First-principles data

[DD-PBE0 on HSE06 geometries] wurtzite AlN (space group P6_3mc), C substituting for N (C_N), charge +2, spin 1/2, about Cs symmetry, nucleus: Al with 4 N at 1.88 to 1.91 Å, 4.96 Å from the atom with the most spin, mean of 2 alike (remark: this charge is never the stable one; the ground state is unsure): ²⁷Al C_Q = -2.29 MHz, site spin magnetisation (Voronoi-cell integration) = 0.004 electrons
[r²SCAN on HSE06 geometries] sapphire (Al2O3), N-vacancy pair (N_O–V_O), charge 0, spin 1/2, about C1 symmetry, nucleus: Al with 5 O at 1.85 to 1.94 Å, with the most spin: ²⁷Al C_Q = 5.59 MHz, site spin magnetisation (Voronoi-cell integration) = 0.258 electrons
[PBEsol on HSE06 geometries] alpha-quartz SiO2 (space group P3_221), Al-Al pair (Al_Si–Al_Si), charge -1, spin 1/2, about C1 symmetry, nucleus: Al with 4 O at 1.70 to 1.81 Å, part of the defect, 1.81 Å from the atom with the most spin: ²⁷Al C_Q = 8.15 MHz, site spin magnetisation (Voronoi-cell integration) = -0.006 electrons